Simulation summary

Task: estimate the BEEF-vdW on rescaled rev-vdW-DF2 geometries result for substitutional Al on a top-layer N site of the TiN(100) surface (Al does not stay on-site when relaxed) (remark: the same calculation in rev-vdW-DF2 missed its lab check on pure metals).
Answer: substitution energy E_sub, Al on N site, μ_Al = μ(bulk Al), μ_N = μ(NH3, gas) − 3/2 μ(H2) 2.70 eV

Q: What does r2SCAN+rVV10 on rescaled rev-vdW-DF2 geometries give for a single Ta-for-Ti substitution 0.6 Å deep in the Si/Ti-terminated C54-TiSi2(131) slab (axes chosen so that a < b < c) (remark: the same calculation in rev-vdW-DF2 missed its lab check on pure metals)?
A: The E_f(Ta_Ti) with respect to solid Ta and Ti is 0.32 eV and the segregation energy ΔE_seg referenced to a like site 4.6 Å beneath the surface (negative values favour this site) is 0.15 eV.